First-principles data

r2SCAN meta-GGA gives ordered Zr0.5Ti0.5C in Fd-3m a formation energy of -0.93 eV per atom.
r2SCAN meta-GGA predicts that WOs3B in P63/mmc has a formation energy of 0.10 eV per atom.
r2SCAN+rVV10 predicts that Tl3(NO3)Br2 in Amm2 has a formation energy of -0.76 eV per atom.
r2SCAN+rVV10 gives Heusler Ni2MnGe in Fm-3m a formation energy of -0.30 eV per atom.
r2SCAN+U predicts that weberite Na2NiCrF7 has a formation energy of -2.87 eV per atom.
r2SCAN meta-GGA predicts that Li2MoReAl2 in P4/nmm has a formation energy of -0.20 eV per atom.
r2SCAN meta-GGA predicts that KAgF6 in R-3 has a formation energy of -1.51 eV per atom.
r2SCAN+rVV10 predicts that (As4S4)(NH3)2 in C2 has a formation energy of -0.24 eV per atom.
r2SCAN meta-GGA predicts that NaMn2Si2 in I4/mmm has a formation energy of -0.12 eV per atom.
r2SCAN+rVV10 gives RbAgCl3 in I4/mmm a formation energy of -1.37 eV per atom.
r2SCAN+rVV10 gives Bi2InTe3Cl3 in P31m a formation energy of -0.78 eV per atom.
r2SCAN meta-GGA predicts that ScFeRh2 in Fm-3m has a formation energy of -0.61 eV per atom.
r2SCAN+U predicts that ZnFe4GaO8 in R3m has a formation energy of -1.74 eV per atom.
r2SCAN meta-GGA predicts that Fr3AuSn4 in Pmmn has a formation energy of -0.38 eV per atom.
HSE06 hybrid DFT predicts that YZnGaO4 in R3m has a formation energy of -2.45 eV per atom.
r2SCAN+U gives Fe2CrO4 in Cmc21 a formation energy of -1.81 eV per atom.